Simulation summary

Within DFT-r2SCAN, IrAgSn4 [P4/mmm] is found to have a mass density of 9.178 g/cm3, an average nearest-neighbor distance ⟨dNN⟩ of 2.798 Å, an a of 4.583 Å, a c of 6.675 Å and a mean distance between the silver site and the 8 closest atoms of 2.893 Å.
Within DFT-r2SCAN, orthorhombic Fr2Na6SeTe3 [Fmm2] is found to have a mass density of 3.775 g/cm3, an average nearest-neighbor distance ⟨dNN⟩ of 3.116 Å, an a of 10.97 Å, a b of 11.24 Å, a c of 14.93 Å and a mean distance between the sodium site and the 10 closest atoms of 3.589 Å.
Within DFT-r2SCAN, PtNiAgAl3 [P4mm] is found to have a mass density of 8.688 g/cm3, an average nearest-neighbor distance ⟨dNN⟩ of 2.585 Å, an a of 2.985 Å, a c of 9.490 Å and a mean distance between the silver site and the 14 closest atoms of 2.911 Å.
Within DFT-PBEsol, hexagonal AuPrSn [P63mc] is found to have a mass density of 10.49 g/cm3, an average nearest-neighbor distance ⟨dNN⟩ of 2.891 Å, an a of 4.713 Å, a c of 7.513 Å and a mean distance between the tin site and the 3 closest atoms of 2.798 Å.
Within DFT-r2SCAN, orthorhombic Al3Sr2 [Fdd2] is found to have a mass density of 3.041 g/cm3, an average nearest-neighbor distance ⟨dNN⟩ of 2.957 Å, an a of 10.53 Å, a b of 16.48 Å, a c of 6.452 Å and a mean distance between the strontium site and the 15 closest atoms of 3.672 Å.
Within DFT-HSE06, Cd3ZnTe3S [Pmm2] is found to have a mass density of 5.489 g/cm3, an average nearest-neighbor distance ⟨dNN⟩ of 2.633 Å, an a of 4.409 Å, a b of 8.997 Å, a c of 6.235 Å and an average distance from S to its 4 nearest neighbors of 2.536 Å.
monoclinic AlCdTi6Zn4 [C2/m] was studied in DFT-PBEsol, where its mass density equals 6.147 g/cm3, its average nearest-neighbor distance ⟨dNN⟩ equals 2.764 Å, its a equals 7.951 Å, its b equals 7.866 Å, its c equals 6.280 Å and its β (conventional cell) equals 108.8 deg.
Within DFT-HSE06, rhombohedral Ir4SSb4Se3 [R3] is found to have a mass density of 10.86 g/cm3, an average nearest-neighbor distance ⟨dNN⟩ of 2.532 Å, an a of 8.678 Å, a c of 10.72 Å and a mean distance between the antimony site and the 4 closest atoms of 2.593 Å.
Within DFT-PBEsol, orthorhombic Co2Fe2NiPt3 [Fmmm] is found to have a mass density of 14.36 g/cm3, an average nearest-neighbor distance ⟨dNN⟩ of 2.609 Å, an a of 7.362 Å, a b of 7.399 Å, a c of 7.419 Å and an average distance from Ni to its 12 nearest neighbors of 2.614 Å.
Cu3PtNi2 [P3m1] was studied in DFT-r2SCAN, where its mass density equals 11.54 g/cm3, its average nearest-neighbor distance ⟨dNN⟩ equals 2.493 Å, its a equals 2.600 Å, its c equals 12.36 Å and its mean distance between the copper site and the 12 closest atoms equals 2.582 Å.
Within DFT-r2SCAN, monoclinic ordered Ta0.5Nb0.5Pt [C2/m] is found to have a mass density of 17.01 g/cm3, an average nearest-neighbor distance ⟨dNN⟩ of 2.782 Å, an a of 9.265 Å, a b of 5.577 Å, a c of 6.826 Å and a β (conventional cell) of 132.7 deg.
Within DFT-r2SCAN, tetragonal CdPbSe2 [P4/nmm] is found to have a mass density of 7.489 g/cm3, an average nearest-neighbor distance ⟨dNN⟩ of 2.784 Å, an a of 4.260 Å, a c of 11.67 Å and a mean distance between the cadmium site and the 6 closest atoms of 2.922 Å.
orthorhombic CaLi2Se2SnTe2 [Fmm2] was studied in DFT-PBEsol, where its mass density equals 4.797 g/cm3, its average nearest-neighbor distance ⟨dNN⟩ equals 2.693 Å, its a equals 9.283 Å, its b equals 10.64 Å, its c equals 8.214 Å and its mean distance between the calcium site and the 8 closest atoms equals 3.297 Å.
Bi2AsSe2 [C2/m] was studied in DFT-r2SCAN, where its mass density equals 7.518 g/cm3, its average nearest-neighbor distance ⟨dNN⟩ equals 2.658 Å, its a equals 11.27 Å, its b equals 4.158 Å, its c equals 13.29 Å and its β (conventional cell) equals 112.6 deg.
rhombohedral ClFGdI [R3m] was studied in rVV10, where its mass density equals 5.522 g/cm3, its average nearest-neighbor distance ⟨dNN⟩ equals 2.720 Å, its a equals 4.085 Å, its c equals 21.14 Å and its mean distance between the gadolinium site and the 3 closest atoms equals 2.358 Å.
Na2Ga2S3Se [R3m] was studied in r²SCAN+D3(BJ), where its mass density equals 2.960 g/cm3, its average nearest-neighbor distance ⟨dNN⟩ equals 2.485 Å, its a equals 3.789 Å, its c equals 48.79 Å and its mean distance between the sodium site and the 4 closest atoms equals 2.804 Å.